Calculated properties

[HSE06] SrPuNbO6 (P-31c): calculated energy band gap = 3.20 eV
[r2SCAN] intermetallic Nb3IrPt2 (P4/mmm): elastic constant C11 = 464 GPa, elastic constant C12 = 121 GPa, elastic constant C13 = 168 GPa, elastic constant C33 = 460 GPa, elastic constant C44 = 148 GPa, elastic constant C66 = 49.6 GPa
[r2SCAN] Ba2Pd4Sn3As (P-4m2), 119Sn Mössbauer spectrum: average Mössbauer isomer shift (IS) referenced to CaSnO3 or SnO2 = 2.02 mm/s
[r²SCAN+rVV10] Ba2MnSnTe5 (Cmc21): g(E_F) = 0.075 per eV per atom
[r²SCAN+rVV10] Ba4PdP2 (I-42d): hydrostatic pressure coefficient of the energy gap = -47.1 meV/GPa, calculated ∂E_g/∂(ln V) = 1.60 eV, calculated derivative of the smallest direct gap with respect to ln V = 1.62 eV, B = 34.0 GPa
[r2SCAN] Na2SnS2F2 (C2/m): calculated minimum vertical band gap in the presence of SOC = 2.34 eV
[r2SCAN] Ca2ZrF8 (I-42m): calculated energy band gap = 7.31 eV
[r²SCAN+rVV10] lanthanum bismuth telluride La2BiTe (R-3m): mean atomic volume = 35.1 Å³ per atom